Computed values

Q: What does r2SCAN+rVV10 give for a cubic Co₂MnSi(110)/rhombohedral B₆As(01-12) stack (remark: this method failed a lab check: work of separation)?
A: The interface separation energy is 3.04 J m⁻².

Q: What does r2SCAN+rVV10 give for a hexagonal TaS₂(0001)/hexagonal GaN(0001)A stack, fit 2 (remark: this method failed a lab check: work of separation)?
A: The interface separation energy is 1.72 J m⁻².

Q: What does r2SCAN+rVV10 with HSE06 band edges give for fcc Cu(100) deposited on scheelite-type CaWO₄(001) (remark: this method failed a lab check: a barrier's change between two metals on one substrate)?
A: The electron barrier height is 0.699 eV and the hole barrier height is 4.88 eV.

Q: What does DFT-PBEsol give for Ga₃Ti₃HfLu₂N₃ (Cm) (partner: Cu(111))?
A: The PBEsol work of adhesion Wad of the interface with Cu(111) is 3.53 J m⁻² and the ratio of work of adhesion to work of cohesion for the interface with Cu(111) (DFT-PBEsol) is 1.07.

Task: estimate the DFT-r2SCAN result for Al₂O₃ with an AuBa overlayer (remark: a learned potential made the glass; this method failed a lab check: effective work function on HfO₂).
Answer: eWF 3.25 eV

Q: What does r2SCAN+rVV10 with HSE06 band edges give for cubic CaS(100) on top of cubic Mg₂Sn(111)?
A: The valence band offset (CaS relative to Mg₂Sn) is -3.16 eV and the conduction band offset (CaS relative to Mg₂Sn) is 0.190 eV.

Task: estimate the r2SCAN+rVV10 result for a hexagonal Re(10-10)/hexagonal NbN(10-10) stack.
Answer: interface separation energy 3.93 J m⁻², shortest interatomic distance across the interface 1.96 Å and ΔΦ (Re relative to NbN) -0.778 eV

Task: estimate the r2SCAN+rVV10 result for F-43m ZnTe(110) on P-3m1 CaMg2N2(0001).
Answer: interface separation energy 0.559 J m⁻², shortest interatomic distance across the interface 1.94 Å and interface dipole potential 1.30 eV

Q: What does r2SCAN+rVV10 give for a polar orthorhombic ZrO₂(110)/orthorhombic BaI₂(101) stack?
A: The interface separation energy is 0.727 J m⁻², the shortest interatomic distance across the interface is 2.49 Å and the interface dipole potential is -0.0810 eV.

Task: estimate the DFT-r2SCAN result for ErSi (Cmcm) (remark: 4f levels left out).
Answer: theoretical bandgap 0.00 eV

Task: estimate the r2SCAN+rVV10 result for a body-centered cubic Mo(110)/cubic LaPt₂(110) stack.
Answer: interface separation energy 3.68 J m⁻², shortest interatomic distance across the interface 2.49 Å and ΔΦ (Mo relative to LaPt₂) 1.25 eV

Q: What does DFT-r2SCAN give for Nb₉AuIn intermetallic (I4mm)?
A: The E_compound − E_competing phases is 28 meV/atom and the total DOS at the Fermi energy is 0.78 per eV per atom.

Task: estimate the r2SCAN+rVV10 result for a rock-salt NbN(100)/cubic CoSi₂(111) stack.
Answer: interface separation energy 2.52 J m⁻², shortest interatomic distance across the interface 1.85 Å and ΔΦ (NbN relative to CoSi₂) -2.27 eV

Q: What does r2SCAN+rVV10 give for an orthorhombic GdAlO₃(001)/cubic Si(110) stack?
A: The interface separation energy is 2.18 J m⁻², the shortest interatomic distance across the interface is 1.77 Å and the interface dipole potential is -2.48 eV.

Task: estimate the DFT-r2SCAN result for a film of TiGe₂ on BAs(001).
Answer: interfacial energy 1.03 J m⁻²

Task: estimate the r2SCAN+rVV10 result for a cubic CaS(100)/monoclinic La₂SiO₅(10-1) stack.
Answer: interface separation energy 0.883 J m⁻², shortest interatomic distance across the interface 2.25 Å and interface dipole potential 0.225 eV